Calculated properties

FeTaHf$_{2}$ (P4/mmm) by r²SCAN => quadrupole coupling size (Ta) 317 MHz, highest NQR line (Ta) 68.0 MHz, field gradient Vzz (Fe) 0.37 ×10²¹ V/m², field gradient's asymmetry (Fe) 0.00
Mn$_{4}$MgO$_{8}$ (R$\bar{3}$m) by r2SCAN+U => net moment 0.00 μB per atom